Simulation summary

Formula & Space group & System & Method & Result \\
\hline
BiSbSe$_{3}$ & R3m, #160 & - & DFT (LDA) & calculated band gap 0.00 eV \\
AlGaCo$_{2}$ & P4/mmm, #123 & uniaxial strain ε = +1% along [110] & WC & density of states within about 0.2 eV of the Fermi level 0.522 states/eV per atom; mean Fermi velocity 2.548 10⁵ m/s \\
AlGa$_{3}$P$_{2}$As$_{2}$ & Cm, #8 & uniaxial strain ε = +1.5% along [001] & GFN1-xTB (tight binding) & volume 22.9 Å³/atom \\
Mg$_{3}$Si$_{2}$GeN$_{6}$ & P31m, #157 & - & LAK & mean electron mass 0.29 m_e \\